DFT results

Pd$_4$CuSb [Cmmm, orthorhombic] | r2SCAN | density ρ 11.03 g/cc | signed distance to the hull of all other phases (positive above) 30 meV/atom | atomisation energy per atom 4.10 eV/atom | total density of states (TDOS) at E$_F$ 0.41 per eV per atom
Sr$_3$Ga$_2$O$_6$ [R-3m, rhombohedral] | r2SCAN+U | density ρ 4.64 g/cc | signed distance to the hull of all other phases (positive above) 53 meV/atom
Au$_2$Sb$_3$ [R-3m, rhombohedral] | r2SCAN+rVV10 | shear modulus of elasticity 26 GPa | Young's modulus E 70 GPa
Be15Sn16BP32 [P-4] | r2SCAN | total magnetic moment per atom 0.00 μ_B/atom
Hg$_{16}$CdBe$_{15}$Te$_{32}$ [I-4, tetragonal] | HSEsol | calculated E$_g$ (with SOC) 1.52 eV | density ρ 7.11 g/cc | signed distance to the hull of all other phases (positive above) 20 meV/atom
Sc$_4$Ni$_3$Ru [P4/mmm, tetragonal], (1 0 3)-oriented surface, non-spin-polarized | r2SCAN | work function φ 3.51 eV
W$_2$CoB$_2$ [Immm, orthorhombic], (1 1 2)-oriented surface | r2SCAN (remark: on (112), next to W) | dissociation barrier of adsorbed H$_2$ (r2SCAN) 0.07 eV | r²SCAN co-adsorption energy of adjacent H$_2$ fragments -0.84 eV | r2SCAN saddle-point energy for H$_2$ dissociation -0.53 eV
orthorhombic ditungsten carbide, isolated P solute atom | r2SCAN | solution energy of P 2.12 eV | ΔH$_{sol}$(P) at saturation 2.97 eV | P impurity relaxation volume Ω$_{rel}$ 10.5 Å^3